Calculated properties

PBE run on ordered Ta0.5Nb0.5Sb in Imm2, (010) facet, 9.3 Å film finished: work function = 4.5 eV
r²SCAN+rVV10 run on Fe2O3 in R-3c, (0001) facet, 6.6 Å film (remark: doubtful) finished: work function = 4.1 eV; vs lab value: Fe2O3 (α, R-3c): work function 4.5 eV (single crystal, (0001) face, ion-bombarded surface)
r²SCAN run on rocksalt ZrN in Fm-3m, (001) facet, 6.8 Å film (remark: doubtful) finished: work function = 2.1 eV; vs lab value: ZrN (Fm-3m): work function 3.9 eV
PBE run on Cr3GeN in P-421m, (100) surface, 7.9 Å film (remark: doubtful) finished: work function = 3.8 eV
PBEsol run on Cu, (001) thin film, about 14 Å thick, with Pd for the outermost Cu finished: work function = 5.3 eV
PBE run on VB2, (11-20) thin film, about 8 Å thick, with Cr for the outermost V finished: work function = 5.6 eV
PBE run on CrO2, (100) thin film, about 9 Å thick, with S for the outermost O finished: work function = 5.7 eV
PBEsol run on hcp Pd in P63/mmc, (10-10) surface, 4.7 Å film finished: work function = 5.4 eV; vs lab value: Pd (Fm-3m): work function 5.12 eV (given as minus the chemical potential of the bulk metal)
vdW-DF run on Sc2CuGeN4 in P-6m2, (11-20) surface, 5.1 Å film finished: work function = 3.9 eV
PW91 run on C49 HfSi2 in Cmcm, (001) facet, 9.1 Å film finished: work function = 4.2 eV; vs lab value: HfSi2 (Cmcm): work function 4.51 eV (298 K)
r²SCAN run on ZrTe2 in P-3m1, atomically thin sheet, 2 layers finished: work function = 5.0 eV
r²SCAN+rVV10 run on SiC in P6_3/mmc, (10-10) facet, 9.9 Å film finished: work function = 6.3 eV; vs lab value: SiC (hexagonal (listed as wurtzite), P63mc): work function 4.4 eV
PBEsol run on Al3Ni2Co in P-3m1, (10-10) facet, 10.5 Å film finished: work function = 4.5 eV
LDA run on GaP in R-3m, (0001) facet, 18.9 Å film finished: work function = 4.8 eV; vs lab value: GaP (F-43m): work function 4.8 eV
PBEsol run on WTa2S6, atomically thin sheet finished: work function = 5.9 eV
optB86b-vdW run on NbAsP, (100) film, about 8 Å thick (on the ordered crystal's own axes), with Sb for the outermost As finished: work function = 4.0 eV